According to r2SCAN, NaLi$_2$Sb [Fm$\bar{3}$m, no. 225] has an electron effective mass m* of 0.29 m_e.
At the r2SCAN level, AgZn$_2$InSe$_4$ [I$\bar{4}$, no. 82] shows a formation energy of -0.68 eV/atom.
According to r2SCAN, LaLuF$_6$ [P$\bar{6}$, no. 174] has a volume per atom of 14.5 Å^3/atom.
According to r2SCAN+rVV10, Ag2HgAs2 [Cmcm] has a ρ of 7.59 g/cc and a cohesive energy of the solid of 2.53 eV/atom.
At the PBEsol level, Ge$_4$Ir$_4$Sb$_2$S$_7$ [Cmc2$_1$, no. 36] shows a Fröhlich electron–LO-phonon coupling constant α for the conduction band of 0.36, a Fröhlich polaron binding energy for electrons of 11.2 meV, an electron large-polaron effective mass of 0.681 m_e, a high-frequency dielectric constant ε$_∞$ used in the polaron model of 14.15, a static dielectric constant used in the polaron calculation of 19.3 and a mean longitudinal optical phonon energy ħω_LO of 30 meV.
According to HSE06, Ba$_3$PCl$_3$ [Pm$\bar{3}$m, no. 221] has a calculated energy gap of 1.65 eV.
At the phonons alone in r2SCAN, at 300 K level, La2TlH2 [I4/mmm] shows a r2SCAN electron mean free path at room temperature of 4.9 nm.
At the r2SCAN level, Li$_2$NpS$_3$ [Cmmm, no. 65] shows a calculated direct band gap of 0.79 eV.